DFT results

crystal	space group	functional	shear modulus [GPa]	Young's modulus E [GPa]
InZnCsTe3	C2/c, no. 15	r2SCAN+rVV10	9	24
CoSc2LiC4	Immm, no. 71	DFT (PBEsol)	98	246
Sr2SiO4 (strontium orthosilicate)	Pna21, no. 33	r2SCAN meta-GGA	49	125
layered perovskite lanthanum dititanate	P21, no. 4	r2SCAN+U	72	185
Cr6HfGe5As	Pm, no. 6	r2SCAN meta-GGA	79	182
BaFe2O4 (barium monoferrite)	P21/c, no. 14	r2SCAN+U	28	75
ZnHgSiO4	I-4, no. 82	r2SCAN meta-GGA	24	66
Pt2Te3	P63/mmc, no. 194	DFT-LDA	33	87
AcPtAs	P213	r2SCAN meta-GGA	15	41
RaO (radium oxide)	P63/mmc, no. 194	r2SCAN meta-GGA	26	69
Pb3Th5B	P63/mcm, no. 193	r2SCAN meta-GGA	41	105
TaMo3	Imma	r2SCAN meta-GGA	119	310
Nb2TaNa3O6	P63/mmc, no. 194	r2SCAN meta-GGA	114	279
Zr7N6H2	P63/mmc, no. 194	r2SCAN meta-GGA	146	363
SiS2 (silicon disulfide)	I41/acd, no. 142	r2SCAN+rVV10	16	38
Al6TiSc	Fm-3m, no. 225	r2SCAN meta-GGA	78	188